Simulation summary

With MS-PBEl, we obtain for La₂Ni₃PdAs₄ [C222] (remark: doubtful: it includes the strain energy of another functional's geometry) an alloy formation enthalpy from the I4/mmm parent compounds LaNi₂As₂ and LaPd₂As₂ of 14.68 meV per atom. Calculations on LaNiPdAs₂ [F222] with MS-PBEl (remark: doubtful: it includes the strain energy of another functional's geometry) yield an alloy formation enthalpy from the I4/mmm parent compounds LaNi₂As₂ and LaPd₂As₂ of 38.79 meV per atom.